First-principles data

With GGA-PBEsol, we obtain for sphalerite ZnSe (uniaxial strain ε = +1% along [110]) an E_strained − E_unstrained of 0.492 meV atom⁻¹ and a σ (uniaxial, tension positive) of 0.778 GPa. Calculations on SnCdPb2Se4 (space group R3m) (+1.6% strain along [0001], no Poisson relaxation) with r2SCAN meta-GGA yield an E_strained − E_unstrained of 1.506 meV atom⁻¹ and a σ (uniaxial, tension positive) of 1.026 GPa. With GGA-PBEsol, we obtain for kesterite-type ZnCu2GeTe4 ((001) biaxial strain, ε = -1%) an E_strained − E_unstrained of 1.144 meV atom⁻¹ and an avg. in-plane stress (+ = tension) of -0.714 GPa. With BEEF-vdW, we obtain for ordered In0.75Al0.25As0.5Sb0.5 (space group Cmm2) (uniaxial strain ε = +1% along [010]) an E_strained − E_unstrained of 0.613 meV atom⁻¹ and a σ (uniaxial, tension positive) of 0.615 GPa.